First-principles data

low-density a-InGaZnO$_4$ model with ρ = 5.53 g·cm⁻³, In atom (bonded to 5 O; 2.61 Å from the defect) at interstitial H (charge +1; as a hydroxyl; nearest metals Zn at 2.5 Å, In at 2.6 Å, Zn at 2.6 Å, Ga at 2.7 Å and Zn at 2.9 Å) by LAK on r²SCAN geometries (remark: such values missed their lab check, which had only other elements; a learned potential made the glass; the structure isn't a minimum in HSE06; includes a lasting rearrangement of the glass) -> QCC C_Q for In-115 170 MHz